{"formula": "single Se atom on free-standing graphene with a divacancy whose 4 edge carbons are substituted by N", "xc": "rev-vdW-DF2 on r²SCAN+rVV10 geometries", "remark": "r2SCAN+rVV10 missed the one such barrier measured; the top is no saddle, but the path's highest minimum; only between two bound sites, not for getting free; partly strain, at r2SCAN+rVV10's lattice constant", "Ea for sheet penetration from the landing site [eV]": 0.00}
{"formula": "amorphous phase of In-Ga-Zn-O with 1:1:2 cation stoichiometry", "case": "H atom (neighbours Zn at 1.67 Å (which has 3 O), Zn at 1.87 Å (4 O), Zn at 2.01 Å (3 O); nearest O at 2.46 and 2.55 Å) at an O vacancy with one H 2.1 Å away (charge -1; as H on metal; the missing O was bonded to 1 Ga and 3 Zn; the metals nearest to the vacant site are Ga at 1.5 Å, Zn at 1.7 Å, Zn at 1.8 Å, Zn at 2.0 Å and Zn at 3.3 Å)", "xc": "LAK on r²SCAN geometries", "remark": "such values missed their lab check, which had only other elements; a learned potential made the glass; it may ionize in a larger cell; metals trap two of the electrons, and in HSE06 such forms are almost never as stable as charge +1", "NQCC C_Q for ²H [MHz]": 0.033, "EFG asymmetry parameter η": 0.72}
{"formula": "nitrided SiO2 on Si(001)", "case": "Si atom (bonded to 1 O at 1.69 Å, 1 N at 1.75 Å and 2 Si at 2.33 to 2.36 Å; bonded to the added O; 1.2 Å into the Si from the interface) at a regular Si-Si bond with added H and OH (charge 0; 1.0 Å into the Si from the interface) in a stack", "xc": "HSE", "remark": "one small model of the interface", "IAO-derived net atomic charge q(Si) in the ground state [e]": 0.90}
{"formula": "reactant complex of the gas-phase oxidative addition Ru(acac)2(CO) + SiH2Cl2 → RuH(SiHCl2)(acac)2(CO)", "case": "singlet; acac: acetylacetonate", "xc": "ωB97X-D3(BJ)", "r(Si–H) of the scissile bond [Å]": 1.46, "bond order (Mayer) of the Si–H bond broken on going from reactants to products": 0.95, "Ru–Si distance (bond formed in the reaction) [Å]": 3.52, "Mayer bond index of the Ru-Si bond that the reaction creates": 0.00, "Ru–H distance (bond formed in the reaction) [Å]": 3.45, "Mayer bond index of the Ru-H bond that the reaction creates": 0.00}
{"formula": "anatase (TiO2)", "case": "Mg–Y defect pair (Mg_Ti–Y_Ti), charge -1, atom: O with 1 O at 1.49 Å, 1 Mg at 1.98 Å, 1 Ti at 2.02 Å and 1 Y at 2.25 Å, 2.0 Å from the defect", "xc": "r²SCAN ΔSCF", "remark": "such values missed their lab check", "ΔBE(O 1s) vs. defect-free bulk [eV]": 2.40, "O 1s BE shift due to initial-state effects, relative to the perfect lattice [eV]": 1.82, "core-hole screening component of the oxygen 1s XPS chemical shift vs. the defect-free crystal [eV]": 0.58}
{"formula": "(0001) slab in vacuum with 7 cation layers cleaved from bulk wurtzite AlN (space group P6_3mc)", "case": "2×2 cell, 3 OH⁻ on the positive face and 3 H⁺ on the negative face, 1 Lu substituting Al per 33 Å² cell, dopants in the outermost cation layer of the negative face", "xc": "r²SCAN+rVV10", "remark": "this method missed its lab check", "energy change on moving Lu from the film's middle to the site, negative if favorable [eV per Lu]": 0.137}
{"formula": "shorted ferroelectric capacitor whose RuO2(110) electrodes meet the P4mm BaTiO3(001) film with their O planes", "case": "11 cation planes thick, ending in TiO2, rutile RuO2 strained to fit the film, abrupt single-domain model, polarity named as it started, at the interface that the polarization points toward", "xc": "r²SCAN+rVV10", "remark": "not checked against measurements; the film didn't stay uniform, so its phase and any polarization are only the starting ones", "areal number density of film Ti to electrode O contacts [per nm²]": 5.1, "minimum Ti(film)–O(electrode) interatomic distance d_min [Å]": 1.85, "average Ti–O contact length (Ti in the film, O in the electrode) [Å]": 1.85, "areal number density of film O to electrode Ru contacts [per nm²]": 5.1, "minimum O(film)–Ru(electrode) interatomic distance d_min [Å]": 2.00, "average O–Ru contact length (O in the film, Ru in the electrode) [Å]": 2.02}
{"formula": "indium zinc oxide (amorphous, 5 In per 1 Zn)", "case": "In atom (bonded to 5 O at 2.12 to 2.22 Å), defect-free quenched configuration #4", "xc": "LAK on r²SCAN geometries", "remark": "such values missed their lab check, which had only other elements; a learned potential made the glass", "quadrupole coupling constant C_Q of ¹¹⁵In [MHz]": 201}
{"formula": "AlN", "case": "Li–Sc defect pair (Li_Al–Sc_Al), charge -1, spin 1/2, about Cs symmetry, nucleus: N with 3 Al at 1.84 to 1.89 Å, 1 Li at 1.98 Å and 1 Sc at 2.78 Å, 3.35 Å from the atom with the most spin", "xc": "PBEsol on HSE06 geometries", "isotropic ¹⁴N hfcc [MHz]": 1.97, "nitrogen-14 anisotropic hyperfine parameter (A∥ − a)/2 [MHz]": 1.77, "quadrupolar coupling constant CQ for nitrogen-14 [MHz]": 1.04, "spin density integrated over the atom's Voronoi cell [electrons]": 0.035}
{"formula": "tetragonal P42/nmc Hf0.25Zr0.75O2 with Ba substituting 3.12% of the cation sites and charge-compensating vacancies on 1.56% of the O sites", "case": "fully relaxed, single Zr24Hf7BaO63 SQS", "xc": "r²SCAN", "remark": "the same calculation in r2SCAN+rVV10 missed its lab check", "energy difference from the polar Pca2_1 phase, E − E(Pca2_1) [meV per formula unit]": 32.2}
{"formula": "α-quartz SiO2", "sg": "#154", "case": "C–Na defect pair (C_O–Na_i), q = 0, S = 1/2, approximately C1 symmetry", "xc": "HSE", "total carbon spin population [electrons]": 0.82, "total sodium spin population [electrons]": 0.00, "total oxygen spin population [electrons]": 0.13, "total silicon spin population [electrons]": 0.05}
{"formula": "Cu2Al3", "sg": "#164", "case": "antisite disorder, chemical long-range order 0.75 on a scale from 0 for random to 1 for ordered, stationary atoms, mean over directions", "xc": "LDA + Kubo-Greenwood on PBEsol geometries", "remark": "not checked against measurements; a cell changed shape, which a film might not allow", "ρ_res [μΩ-cm]": 35.4}
{"formula": "polar orthorhombic (Pca21) Hf0.75Zr0.25O2 with Ge on 3.12% of the cation sites", "case": "stress-free, one quasi-random Hf23Zr8GeO64 cell, single domain, axis 1 the long one and 3 along the polarization as counted from fluorite", "xc": "GGA-PBEsol", "remark": "not checked against measurements", "e33 [C/m2]": -1.48, "e31 [C/m2]": -1.88, "e32 [C/m2]": -1.57, "e15 [C/m2]": -0.32, "e24 [C/m2]": 0.74}
{"formula": "aqueous cleavage of the Si-O bond of Si(C(CH3)3)(CH3)2-OSiH3 (a cluster model of a silylated oxide or low-k film) by F⁻", "case": "3 additional explicit water molecules, 1 M etchant, associative mechanism", "xc": "r²SCAN-D4/SMD//B3LYP-D4", "remark": "this method missed its lab check", "largest free energy barrier at 25 °C measured from the reactants or any preceding minimum [kJ/mol]": 105.3, "decadic logarithm of the Eyring–Polanyi rate per bond in s⁻¹ at 25 °C with etchant at 1 mol dm⁻³": -5.7}
{"formula": "Pca2₁ Hf0.5Zr0.5O2 with 6.25% Mg on cation sites, compensated by vacancies on 3.12% of O sites", "case": "(001) film, -2% biaxial strain, Hf15Zr15Mg2O62 SQS cell, homogeneous polarization switching via Pbcm with O crossing the cation planes", "xc": "DFT-LDA", "remark": "not checked against measurements", "polarization switching barrier [meV per formula unit]": 140.4, "energy difference between the reversed and initial states at fixed dopant positions [meV per formula unit]": 18.7, "half the switched polarization along c [μC cm⁻²]": 71.4}
{"formula": "conversion of adsorbed C2H4 and adsorbed oxygen into adsorbed CH2CH and adsorbed OH on Rh(100)", "xc": "harmonic transition-state theory on RPBE//rev-vdW-DF2", "lg(kf/s⁻¹) at 200 °C, site-normalised, unit coverages": 1.0, "lg(kf/s⁻¹) at 300 °C, site-normalised, unit coverages": 2.9, "lg(kf/s⁻¹) at 400 °C, site-normalised, unit coverages": 4.2, "log10 kb (s⁻¹ per site, unit coverages) at 300 °C": 2.0}
{"formula": "otherwise hydrogen-terminated Si(110) surface", "case": "band of the bend of SiH bonded to Ge and two Si (mixed with the bend of SiH bonded to three Si; 2 modes per cell) at the reacting site after the step SiHCl3(g) → SiHCl2* + Cl* (at two bonded surface atoms (bare Ge and bare Ge)), 1.3 nm² per periodic cell", "xc": "rev-vdW-DF2", "remark": "the product may have lower forms", "harmonic freq. (intensity-weighted avg.) [1/cm]": 606}
{"formula": "a-Nb2O5", "case": "reaction Nb-O + CH3OH → Nb-OCH3 + H-O of one molecule with one Nb-O bond, for one 2.05 Å Nb–O bond chosen for its low-energy transition state, attacked Nb coordinated by 6 O, leaving O by 2 Nb, Nb–O–Nb angle 135°", "xc": "r²SCAN+rVV10", "remark": "a learned potential made the glass", "zero-point contribution to the precursor-state energy (referenced to the gas-phase molecule and pristine glass) [eV]": 0.12}
{"formula": "gas-phase conversion of WH2(CH3)4 to WH3(CH3)3 via protonolysis by H2 with release of CH4", "xc": "r²SCAN-D4//ωB97X-D3(BJ)", "remark": "the same calculation in ωB97M-V missed its lab check on activation energies", "enthalpy barrier at 298 K with respect to the free reactants on the singlet potential energy surface [kJ/mol]": 48.3}
{"formula": "indium gallium oxide (amorphous, 1 In per 2 Ga)", "case": "O atom (bonded to 3 Ga; 3.32 Å from the defect) at interstitial H (charge +1; as a hydroxyl; nearest metals Ga at 2.5 Å, Ga at 2.6 Å, Ga at 2.8 Å, Ga at 2.9 Å and In at 3.1 Å)", "xc": "r²SCAN", "remark": "not checked against measurements; a learned potential made the glass; includes a lasting rearrangement of the glass; without the cell's charged background, about 0.2 eV higher per unit of positive charge; with the core hole its sign may differ", "initial-state chemical shift of the O 1s binding energy from its mean in the defect-free film [eV]": 0.03, "defect-induced initial-state shift in the O 1s binding energy of the same atom [eV]": 0.30}
{"formula": "indium zinc oxide (amorphous, 2 In per 1 Zn)", "case": "O atom (bonded to 2 In and 2 Zn; 2.93 Å from the defect) at interstitial H (charge +1; as a hydroxyl; nearest metals Zn at 2.4 Å, Zn at 2.5 Å, Zn at 2.5 Å, In at 2.8 Å and Zn at 2.9 Å)", "xc": "r²SCAN", "remark": "such values missed their lab check; a learned potential made the glass; the sign means little, as η is near 1", "¹⁷O quadrupole coupling C_Q (eQV_zz/h) [MHz]": -2.18, "EFG asymmetry parameter η": 0.98}
{"formula": "Bi", "sg": "#166", "case": "(10-11) surface, A7 structure, 18.7 Å slab, stepped termination in a 9.06 × 9.80 Å surface cell at 62°, on one of the two slab faces, Bi atom 1.49 Å below the outermost atom", "xc": "r²SCAN", "remark": "may depend on the slab's thickness", "partial charge from Bader analysis [e]": -0.01, "shortest Bi-Bi interatomic distance [Å]": 3.026}
{"formula": "rhombohedral Bi2Se3", "case": "substitutional Ir impurity at the Bi site", "xc": "HSE", "remark": "this method missed its lab check", "only stable charge state [e]": 0.00}
{"formula": "(01-12) InF3 surface", "case": "reaction In(dmae)2* + F* + Hdmae(g) → In(dmae)3* + HF(g) (dmae = 2-dimethylaminoethoxide) at a top In atom (originally bonded to 6 F), 1.17 nm² slab cell", "xc": "HSE06-D3(BJ)//r²SCAN+rVV10", "remark": "not checked against measurements; crowded by its periodic images", "reaction energy ΔE for taking up the ligand [eV]": 0.30}
{"formula": "clean (0001) surface of cobalt", "case": "surface Co atom (bonded to 9 Co, and to F of the adsorbate; 0.2 Å above the adsorbate-free surface's top heavy atom; one of 2 alike) beside intact adsorbed HfF4, adsorbed at a surface density of 1.19 × 10¹⁴ per cm²", "xc": "r²SCAN ΔSCF on r²SCAN+rVV10 geometries", "remark": "its lab check passed, but had no case like this; its calibration, in a metal, may not carry over; about the mean of a spin-split line", "Co 2p3/2 core-level binding energy (CLBE, Fermi-level reference, aligned to one measured peak) [eV]": 778.33}
{"formula": "β-Ga2O3", "sg": "C2/m", "case": "Ca on Ga's site next to Li on Ga's site, charge -2, spin 1/2, on the Ga site with 4 O at a mean 1.84 Å and the Ga site with 6 O at a mean 2.00 Å, about C1 symmetry, nucleus: Ga with 6 O at 1.93 to 2.03 Å, 1.93 Å from the atom with the most spin", "xc": "PBEsol on HSE06 geometries", "⁶⁹Ga quadrupole coupling constant [MHz]": 11.2, "spin density integrated over the atom's Voronoi cell [electrons]": -0.005}
{"formula": "Co atom inserted into amorphous Hf2Si2O5N2", "case": "in charge state +2, EF = (E_VBM + E_CBM)/2, averaged over the most favourable site per cell", "xc": "r²SCAN+rVV10 on r²SCAN geometries", "remark": "not checked against measurements; a learned potential made the glass", "heat of solution relative to bulk Co [eV]": 1.15, "solution energy with a gas-phase Co atom as reference [eV]": -3.75}
{"formula": "near-interface Si dangling bond with three Si back-bonds at HfSiO4/Si(001)", "case": "0.5 Å into the Si from interface 2, the lower (001) face of Si against HfSiO4, total charge 0, reaction: Si• + HF → Si-F + H", "xc": "r²SCAN + harmonic transition-state theory", "remark": "one path at one site in one model; the released atom ends up bonded, not free; only H's modes are counted; no tunnelling; not checked against measurements", "forward kinetic isotope effect, kH/kD, at 125 °C": 4.7, "forward kinetic isotope effect, kH/kD, at 400 °C": 2.5, "kr,H/kr,D at 125 °C": 2.3, "kr,H/kr,D at 400 °C": 1.7}
{"formula": "monolayer CuGaP2Se6 with a CuInP2S6-type structure", "case": "coherent reversal path at constant lattice", "xc": "r²SCAN", "remark": "not checked against measurements", "barrier to ferroelectric switching [meV per 10-atom cell]": 143.71}
{"formula": "interstitial H in amorphous In-W oxide (In:W = 5:1)", "case": "165-atom sample no. 1, Fermi level at the conduction band minimum, against ½H2", "xc": "DD-PBE0", "remark": "a learned potential made the glass; not checked against measurements", "min. E_f over sites (charge state +1) [eV]": -0.65, "E_form at the most stable site (q = -1, hydride only for q = -1) [eV]": 0.03}
{"formula": "SiH4 coadsorbed with acac on Mo(110) (acac preadsorbed at 1.7 nm⁻²)", "case": "1.75 nm² cell, acac: acetylacetonate", "xc": "rev-vdW-DF2", "remark": "the layer rearranges into a higher form than its reference, and a lower one may exist; an adsorbed state may be short-lived; it may split as it lands; the search may have missed a lower arrangement of the layer", "d_min(Si–Mo), adsorbate Si to surface Mo [Å]": 2.50, "d_min(H–Mo), adsorbate H to surface Mo [Å]": 1.82, "longest Si-H bond length in the adsorbate [Å]": 1.77}
{"formula": "gaseous Ir(OH)", "case": "name: hydroxoiridium", "xc": "G0W0@ωB97X-D3(BJ)//ωB97X-D3(BJ)", "remark": "not checked against measurements", "electron binding energy of occupied level 7, numbered downward from the highest with degenerate levels taken together [eV]": 10.6, "electron binding energy of occupied level 8, numbered downward from the highest with degenerate levels taken together [eV]": 11.9, "electron binding energy of occupied level 9, numbered downward from the highest with degenerate levels taken together [eV]": 13.2, "electron binding energy of occupied level 10, numbered downward from the highest with degenerate levels taken together [eV]": 13.5, "electron binding energy of occupied level 11, numbered downward from the highest with degenerate levels taken together [eV]": 16.8, "electron binding energy of occupied level 12, numbered downward from the highest with degenerate levels taken together [eV]": 30.5}